Simulation summary

InHf5 (110) (space group No. 123), film thickness 4.4 Å by HSE → density of electronic states g(E) within roughly 0.2 eV on either side of the Fermi level 0.773 states/eV per atom